Simulation summary

Formula  System  Functional  Remark  Reduction of the lattice thermal conductivity at 300 K [%]
β-silicon nitride  Zn_i defect, defect charge q = 0, n_def = 1 × 10^20 cm^-3, orientation-averaged  HSE06 (partly with r2SCAN force constants) + T-matrix and Boltzmann transport  the same calculation in r2SCAN missed its lab check; this method makes the pure crystal's conductivity far too high; a defect's relative effect may be much too large; rough, as an atom is too loosely held to be harmonic  43